{"compound": "Mo2S3Se", "space_group": "Pmm2", "system": "+3.6% biaxial strain in the (010) plane", "method": "PBE+D3(BJ)", "volume [Å³ per atom]": 19.0}
{"compound": "Sr2NbZrS2O4", "space_group": "I4/m", "method": "LDA", "volume [Å³ per atom]": 15.9}